First-principles data

Task: estimate the rev-vdW-DF2//r2SCAN+rVV10 result for the reaction O-[C3H9Si]* + MoCp2H2 → O-MoH(C5H5)2* + [C3H9Si]H (MoCp2H2 = bis(cyclopentadienyl)dihydridomolybdenum) at a full inhibitor layer of (dimethylamino)trimethylsilane (bound by SiMe3(NMe2) + H* → SiC3H9* + C2H7N; 2.8 per nm²), less one molecule per cell, on a-SiO2 (4.1 OH/nm²) (1.45 nm² cell) (remark: not checked against measurements; from a constrained structure, not a true saddle; one patch of a glass that a learned potential made; the slab has a lower form).
Answer: transition-state energy referenced to the reactants at infinite separation 2.58 eV and Ea from the adsorbed state 3.25 eV